optB88-vdW//r2SCAN+rVV10 gives the reaction O-H* + MoO2Cl2 → O-MoOCl2(OH)* at a full inhibitor layer of acetic acid (bound by AcOH + OH* → C2H3O2* + H2O; 3.9 per nm²), less one molecule per cell, on amorphous Ta₂O₅ with 4.7 OH per 100 Å² of surface (cell footprint 1.27 nm²) (remark: not checked against measurements; from a constrained structure, not a true saddle; one patch of a glass that a learned potential made; the slab has a lower form) a TS energy relative to separated reactants of -0.19 eV, an activation energy Ea referenced to the adsorbed state of 1.56 eV and a ΔETS, inhibited minus uninhibited surface, each at its best site of 1.35 eV.

HSE06 ΔSCF on r2SCAN+rVV10 geometries gives a C atom (in C2H6InO3; bonded to 2 H, O and In) of the adsorbed product of the step O-InMe2* + O3 → O-InMe(CH2-OOOH)* (earlier: InMe3 binds at O-H and loses Me as CH4) on α-cristobalite SiO₂(101) with 4.9 Q³ silanols/nm² (at a coverage of 0.61/nm²) (remark: not checked against measurements; the product may have lower forms) a C 1s XPS chemical shift vs. gas-phase In(CH3)3 (C bonded to 3 H and In) of 1.48 eV.

transition-state theory on PBE0-D3(BJ) gives the gas-phase reaction Ba(dmap)2 + H2O → Ba(OH)(dmap) + Hdmap (dmap: 1-dimethylamino-2-propoxo) (remark: not checked against measurements; the saddle lies below the separated products; the reactants first form a complex; the barrier from the reactants' complex may be much higher) a lg(k′/s⁻¹) at 200 °C and 100 Pa coreactant partial pressure, pseudo-first-order of 5.7 and a lg(k′/s⁻¹) at 300 °C and 100 Pa coreactant partial pressure, pseudo-first-order of 6.5.

HSE06 + Boltzmann transport with a constant mean free path gives Al₄Ba₇Ge₉ (Fmm2, No. 42) (r2SCAN-relaxed structure, c < a < b) (remark: the same calculation in r2SCAN missed its lab check; so anisotropic that a polycrystal's value can lie far from the mean) an ordinary RH (B ∥ a, B → 0, 295 K) of 10.8 ×10⁻¹⁰ m³/C, an ordinary RH at 295 K (H ∥ b, low-field limit, negative if electron-like) of 2.84 ×10⁻¹⁰ m³/C, a low-field ordinary Hall coeff. (295 K, B ∥ c, n-type negative) of -35.0 ×10⁻¹⁰ m³/C and a 295 K ordinary Hall coeff. (low field, avg. over directions, − for electrons, + for holes) of -7.11 ×10⁻¹⁰ m³/C.

r2SCAN+rVV10 predicts that tungsten cluster containing 5 atoms, supported on platinum(111) (energetically best arrangement flat on the substrate) (remark: the program warned about an electronic state) has a min. d(W–W), intracluster of 2.48 Å, a minimum distance to surface Pt atoms of 2.51 Å, a Bader net charge on the supported cluster (positive = electron-deficient) of 2.87 e, a cluster net spin magnetic moment from Hirshfeld analysis of 0.5 μB and an energy to detach the cluster from the support with its shape held frozen (positive if bound) of 19.26 eV.

DFT-PBEsol predicts that a 4-atom Ta cluster on monolayer WS2 (lowest form found, unreacted with the surface) (remark: the same calculation in r2SCAN+rVV10 missed its lab check; a much lower form may have been missed; rests on an intact structure that is metastable against reacting with the surface) has an E_2 + E_2 − EN (adsorbed clusters, N the total number of atoms) of 6.57 eV.

harmonic transition-state theory on rev-vdW-DF2 predicts that TaH₃* → TaH₂* + H* on the Si-terminated TaSi₂(101̄2) surface (remark: this method missed its lab check on barriers; the surface itself rearranges) has a 200 °C forward rate constant, log10(k/s⁻¹) of 8.9, a 300 °C forward rate constant, log10(k/s⁻¹) of 9.7, a 400 °C forward rate constant, log10(k/s⁻¹) of 10.2 and a common logarithm of the rate constant of the back reaction in s⁻¹ per site, at 300 °C and unit coverages of 9.5.

DFT-r2SCAN gives V_O in a TiN(001)/m-HfO₂(010)/TiN(001) stack (2.2 Å from the outermost atomic plane of the electrode at interface 2, coordinated by 4 Hf and 1 Ti, 9.4×10¹³ cm⁻²) (remark: one site in one model; only its sign was checked against measurements) a Δφbn (positive if EWF rises) of 0.05 eV.

BEEF-vdW on rescaled rev-vdW-DF2 geometries gives Rh(110) with subsurface interstitial H (H areal density 1.6 nm⁻², energetically preferred site in the top 2.15 Å of the solid) (remark: the same calculation in rev-vdW-DF2 missed its lab check on pure metals) an absorption energy of H relative to ½ H₂(g) (negative = exothermic) of 0.42 eV and a ΔE vs. H(ads) of 0.63 eV.

RPA+rSE@PBEsol//r2SCAN+rVV10 gives HCl adsorbed on Si(111), with one H on each top Si atom (coverage 0.87 per nm², intact) (remark: not checked against measurements) an electronic adsorption energy ΔE_ads, exothermic negative of -0.11 eV.

HSE06 on r2SCAN+rVV10 geometries gives a freestanding (001)-oriented HfO₂ thin film 6 cation layers thick, cut from the ferroelectric orthorhombic Pca2_1 phase (c is the polar axis, NH on O sites at 1 per 26 Å² on each surface, faces assigned from the as-cleaved polarization) (remark: not checked against measurements) a total energy of the corresponding bulk phase relative to the bulk m-phase (P21/c) of 72.4 meV per cation.

PW6B95-D3(BJ)//ωB97X-D3(BJ) predicts that an intermediate in the gas-phase ligand-exchange reaction HfF₄ + BH₃ → HfHF₃ + BH₂F (singlet spin state, old bonds retained alongside the new) (remark: not checked against measurements) has a H(298 K) − ΣH(free reactants, 298 K) of -74.6 kJ mol⁻¹.

LAK on r2SCAN geometries gives a Zn atom (bonded to 4 O; 3.20 Å from the defect) at an O vacancy (charge +2; the missing O was bonded to 3 In and 1 Zn; nearest metals Zn at 2.1 Å, In at 2.5 Å, In at 2.8 Å, In at 2.9 Å and Zn at 3.2 Å) in amorphous indium gallium zinc oxide with an atomic ratio of In:Ga:Zn = 5:1:3 (remark: such values missed their lab check; a learned potential made the glass; includes a lasting rearrangement of the glass) a QCC C_Q for Zn-67 of -8.0 MHz.

RPBE on r2SCAN+rVV10 geometries gives a shorted metal-ferroelectric-metal structure of Pca2_1 Hf₀.₅Zr₀.₅O₂(111) with Ru(0001) as top and bottom electrodes (6 cation planes thick, ordered alloy, hcp Ru strained to fit the film, abrupt single-domain model, polarization counted from cubic fluorite, with 1 O added for each outermost cation at its top interface, polarized away from the top interface) (remark: not checked against measurements) an internal electric field along the film normal (positive along the polarization) of -3.4 MV/cm.

DFT-PBEsol gives a single Rh adatom on fluorinated α-Al2O3(0001), with 15.3 bridging F per nm² (before reaction with the surface) (remark: the same calculation in r2SCAN+rVV10 missed its lab check) a single-atom adsorption strength relative to the gas-phase atom (higher = more strongly bound) of 0.02 eV.

ωB97M-V//ωB97X-D3(BJ) gives the product complex of the gas-phase reaction MoCl5 + Si(OH)(NH2)3 → Mo(OSi(NH2)3)Cl4 + HCl (doublet; second reactant: a molecular model of a silanol on nitride; surface modeled: silicon nitride) (remark: not checked against measurements) a H(298 K) − ΣH(free reactants, 298 K) of -122.8 kJ mol⁻¹.

HSE06 on r2SCAN geometries predicts that an O atom (bonded to 4 Zn; 3.42 Å from the defect) at an O vacancy (charge 0; the missing O was bonded to 1 In and 3 Zn; nearest metals Zn at 1.7 Å, Zn at 1.8 Å, Zn at 2.1 Å, In at 2.2 Å and Zn at 2.9 Å) in In-Zn-O in the amorphous phase (In:Zn at. ratio 1:5) (remark: such values missed their lab check; a learned potential made the glass; it may ionize in a larger cell; the sign means little, as η is near 1) has a ¹⁷O NMR quadrupolar coupling parameter C_Q of 2.89 MHz.

RPBE//rev-vdW-DF2 gives Al(CH₃)Cl₂* → AlCl₂* + CH₃* on Al-terminated Al₃Ta(110) (remark: the saddle has no imaginary mode on a rigid slab) a barrier height from the adsorbed reactant to the transition state of 0.85 eV and a transition-state level on the energy profile, with the gas-phase reactant as zero of -0.30 eV.

ωB97M-V//r2SCAN+rVV10 predicts that atomic N adsorbed on hydroxylated wurtzite ZnO(10-10), with 3.0 terminal OH, 3.0 bridging OH and 3.0 H2O per nm² (surface coverage 0.75 /nm²) (remark: not checked against measurements; at best metastable, as a reacted form is lower in r2SCAN+rVV10; a bond of the surface opens) has an electronic adsorption energy ΔE_ads, exothermic negative of -0.81 eV and an E(adsorbate/surface) − E(surface) − ½E(N₂) of 4.20 eV.

DFT-r2SCAN gives H_O in a-InZnO (In:Zn = 1:1) (total charge +1, r(H–Zn)₁ = 1.60 Å, r(H–Zn)₂ = 1.71 Å, r(H···O) = 2.83 Å to the nearest O) (remark: a learned potential made the glass; this method's wavenumbers just missed their lab check) a highest H vibrational frequency in the harmonic approximation of 1648 cm⁻¹ and a net Bader charge of H of -0.40 e.

PBE0-D3(BJ)/SMD//B3LYP-D4 with 12 explicit outer waters gives the complexation of aqueous [Hf(OH)₄(H₂O)₂] by C₄H₆O₆ to form [Hf(C₄H₃O₆)(OH)(H₂O)₄] with loss of H₂O (ligand, in any protonation state: L-tartrate) (remark: not checked against measurements, and ωB97M-V/SMD's mean absolute error on binding constants is 1.8 log units) a logarithmic equilibrium constant log K at 25 °C of 7.6.

RPBE//rev-vdW-DF2 gives SiF₃I(ads) → SiF₂I(ads) + F(ads) on Si-terminated RhSi(011) (MnP type, axes b < a < c) (remark: further bonds break past the saddle) a transition-state level on the energy profile, with the gas-phase reactant as zero of 1.13 eV.

LAK gives Bi₃Ni (Pnma, No. 62) (r²SCAN geometry, b < a < c setting) (remark: without dispersion, so weakly bound layers or chains may lie too far apart) a Sharvin conductance per unit area through the (111) plane of 0.408 ×10¹⁵ S/m².

binary-encounter-Bethe (BEB) theory on Hartree-Fock orbitals with an ωB97M-V threshold gives gaseous GeH2(CF3) (name: dihydrido(trifluoromethyl)germanium) (remark: not checked against measurements) a kiz (Maxwellian, Te = 2 eV) of 1.6e-16 m³/s, a kiz (Maxwellian, Te = 3 eV) of 1.2e-15 m³/s, a kiz (Maxwellian, Te = 5 eV) of 7.8e-15 m³/s and a kiz (Maxwellian, Te = 10 eV) of 4.4e-14 m³/s.